Simulation summary

With r²SCAN, we obtain for Cr5MnSi2 (P-4m2) a saturation magnetic polarisation Js of 0.074 T and a spin polarisation P(EF) of 8 %.
With r²SCAN, we obtain for KAlH2 (Cmcm) a B/G ratio of 1.64, a longitudinal sound velocity of 4.95 km/s, a transverse elastic wave velocity vt of 2.87 km/s, an average sound speed v_avg of 3.19 km/s, a θD of 354 K and a minimum lattice contribution to the thermal conductivity of 0.83 W m⁻¹ K⁻¹.
With r²SCAN, we obtain for Ti3Rh4Cu (R-3m) a heat of formation of -0.8 eV atom⁻¹.
With r2SCAN+rVV10, we obtain for Rb3Ce3MgS8 (R-3m) a saturation magnetic polarisation Js of 0.027 T and a spin polarisation P(EF) of 100 %.
Calculations on Pr5Ru2O12 (C2/m) with r²SCAN yield a B/G ratio of 2.42, a longitudinal sound velocity of 6.04 km/s, a transverse elastic wave velocity vt of 3.12 km/s, an average sound speed v_avg of 3.49 km/s, a θD of 422 K and a minimum lattice contribution to the thermal conductivity of 1.1 W m⁻¹ K⁻¹.
With r²SCAN, we obtain for Hf2AuGa2 (P4/mbm) a Vzz(Hf) of -19.0 ×10²¹ V/m², a Hf-site field-gradient asymmetry parameter of 0.02, an absolute value of the nuclear quadrupole coupling constant of hafnium of 1547 MHz, a highest ν_NQR(Hf) of 331 MHz, a Vzz(Ga) of -6.11 ×10²¹ V/m² and a Ga-site field-gradient asymmetry parameter of 0.21.
With r²SCAN, we obtain for Pd3In2Ga2 (Immm) a reflectivity at 450 nm of 49 %, a reflectivity at 550 nm of 61 %, a reflectivity at 633 nm of 61 % and a reflectivity at 650 nm of 61 %.
Calculations on NiAsF (P21) with r²SCAN yield a Néel temperature of 360 K, a MFA critical temperature Tc of 556 K, a paramagnetic Curie temperature θp of -87 K, a spin wave (SW) bandwidth WSW of 320 meV and a maximum magnon velocity v_max of 84 km/s.
Calculations on ν-DyBO3 (P-1) with r²SCAN yield a per-atom electron population of the occupied Dy(5d) states of 1.2, a band center ε_5d − E_VBM of occupied Dy states of -3.12 eV, a per-atom electron population of the occupied B(2p) states of 1.0, a band center ε_2p − E_VBM of occupied B states of -4.29 eV, a per-atom electron population of the occupied O(2p) states of 4.9 and a band center ε_2p − E_VBM of occupied O states of -2.57 eV.
With r²SCAN, we obtain for Ba2PtO4 (I41/acd) a closest Pt–O contact distance of 2.04 Å and a closest Ba–O contact distance of 2.60 Å.
Calculations on TaPd2Ag (P4/mmm) with r²SCAN yield a Ta 5d partial density of states at the Fermi level per eV per Ta atom of 1.04, a Pd 4d partial density of states at the Fermi level per eV per Pd atom of 0.24 and an Ag 4d partial density of states at the Fermi level per eV per Ag atom of 0.064.
With r²SCAN, we obtain for YScGa (P-62m) an Y atomic magnetic moment μ(Y) of 0.23 Bohr magnetons and a Sc atomic magnetic moment μ(Sc) of 0.35 Bohr magnetons.